First-principles data

Formula	Symmetry	System	Functional	Remark	Result
Ga₂AlP₃	Cmc2₁, No. 36	-	GGA-PBEsol	-	longest distance from Ga to its first shell of neighbours 2.364 Å
In₃B₅As₈	Pm, No. 6	-	PET-MAD-S 1.6 (machine-learned potential)	without LO-TO splitting	highest zone-center phonon frequency 799 cm-1
Ru₄Pt₂NiAl₇	P4mm, No. 99	at p = 2 GPa	r²SCAN	-	computed band gap 0.00 eV
TaSn₂S₄Se₂	P3̄m1, No. 164	-	PET-OMat-S (machine-learned potential)	doubtful: it includes the strain energy of another functional's geometry	formation energy -0.50 eV/atom
Co2NiSn6	P-3m1	-	DFT-LDA	-	formation energy -0.20 eV/atom
SnGeBi₂Sb₂S₈	P2, No. 3	-	GGA-PBE	-	volume 25.9 Å³/atom
Hf3ZrSe8	-	sheet, +6% uniaxial strain along a shortest lattice vector	GGA-PBEsol	-	ionization energy 5.65 eV
ScGaAl₂N₄	P4̄2m, No. 111	biaxial ε∥ = -0.8%, (001) plane	r²SCAN	-	computed band gap 3.61 eV